TiMo₅ (C2/m, #12) by r²SCAN → field gradient Vzz (Ti) -0.56 ×10²¹ V/m², field gradient's asymmetry (Ti) 0.54, quadrupole coupling size (Ti) 3.34 MHz, highest NQR line (Ti) 0.693 MHz
LaPd₂ZnAl (I-4m2, #119) by r²SCAN → field gradient Vzz (La) 6.99 ×10²¹ V/m², field gradient's asymmetry (La) 0.00, quadrupole coupling size (La) 34.8 MHz, highest NQR line (La) 7.46 MHz, field gradient Vzz (Pd) -5.37 ×10²¹ V/m², field gradient's asymmetry (Pd) 0.46
Cs₃AuSe₂ (R-3c, #167) by r²SCAN+rVV10 → field gradient Vzz (Cs) 5.71 ×10²¹ V/m², field gradient's asymmetry (Cs) 0.80, quadrupole coupling size (Cs) 0.474 MHz, highest NQR line (Cs) 0.095 MHz, field gradient Vzz (Se) 23.3 ×10²¹ V/m², field gradient's asymmetry (Se) 0.00
Ca₃Mg₃InGa₂ (P-62m, #189) by r²SCAN → field gradient Vzz (Ga) 6.53 ×10²¹ V/m², field gradient's asymmetry (Ga) 0.00, quadrupole coupling size (Ga) 27.0 MHz, highest NQR line (Ga) 13.5 MHz
Li₂PuMo₂O₁₀ (P-1, #2) by r²SCAN+U → field gradient Vzz (Li) 0.109 ×10²¹ V/m², field gradient's asymmetry (Li) 0.54, quadrupole coupling size (Li) 0.105 MHz, highest NQR line (Li) 0.055 MHz, field gradient Vzz (Mo) 3.46 ×10²¹ V/m², field gradient's asymmetry (Mo) 0.67
La₅SnBi₂ (Pbam, #55) by r²SCAN+rVV10 → field gradient Vzz (Sn) 11.9 ×10²¹ V/m², field gradient's asymmetry (Sn) 0.44, field gradient Vzz (Bi) -9.08 ×10²¹ V/m², field gradient's asymmetry (Bi) 0.64, quadrupole coupling size (Bi) 92.7 MHz, highest NQR line (Bi) 14.9 MHz
Ca₅Ga₂Sn₅ (C2/m, #12) by r²SCAN → field gradient Vzz (Ga) 5.79 ×10²¹ V/m², field gradient's asymmetry (Ga) 0.32, quadrupole coupling size (Ga) 23.9 MHz, highest NQR line (Ga) 12.2 MHz
AgPd₃O₆ (Cmmm, #65) by r²SCAN → field gradient Vzz (Ag) 10.3 ×10²¹ V/m², field gradient's asymmetry (Ag) 0.82